Simulation summary

r2SCAN+rVV10 gives an N atom (bonded to N of the surface) of reacted NF3 (split into N (on N) and 3 × F (on Si)) on bare (0001) face of beta-Si$_3$N$_4$ (θ = 0.67 nm⁻²) (remark: the surface is metastable, as it has a lower form; other products may be lower) a bond length N-N (to the surface) of 1.10 Å and a height above the adsorbate-free surface's top heavy atom of 1.0 Å. r2SCAN+rVV10 gives an N atom (bonded to N and C, and to Ge of the surface) of intact adsorbed benzotriazole on bare Ge(100), with buckled dimers (p(2×2)) (coverage 0.78 per nm²) a bond length N-N of 1.30 Å, a bond length N-C of 1.37 Å, a bond length N-Ge (to the surface) of 2.05 Å and a height above the adsorbate-free surface's top heavy atom of 1.1 Å. r²SCAN predicts that the N–N complex (NO–NO) in bixbyite indium oxide (C2 geometry, q = +3) has a bond length N-N (at the defect) of 1.183 Å and a net spin moment of 1 μB. r²SCAN predicts that the N–Y complex (N$_\text{i}$–Y$_\text{Al}$) in aluminum nitride (AlN) (C1 geometry, q = +3) (remark: the structure may be metastable in r2SCAN) has a bond length N-N (the shortest at the defect) of 1.251 Å and a net spin moment of 0 μB. r2SCAN+rVV10 gives an N atom (in N2, which has no bond to the surface; bonded to N; one of 2 alike) of reacted N2O (split into N2 (with no bond to the surface) and O (on Si)) on (2×1)-reconstructed Si$_{0.5}$Ge$_{0.5}$(100) with each dimer atom capped by a single Cl (θ = 0.82 nm⁻²) (remark: one random arrangement of the alloy; other products may be lower) a bond length N-N of 1.09 Å and a height above the adsorbate-free surface's top heavy atom of 2.5 Å.